Simulation summary

baddeleyite-type HfO2, Zr-La pair (Zr_{Hf}–La_{Hf}), charge 0, spin 1/2, about C1 symmetry, nucleus: Hf with 7 O at 2.00 to 2.29 Å, 2.1 Å from the atom with the most spin by HSE06 hybrid DFT (remark: the isotropic part lacks core polarization) -> Hf-177 isotropic HFCC -23.6 MHz, ¹⁷⁷Hf dipolar HFC A_dip (A∥ = A_iso + 2A_dip) -1.13 MHz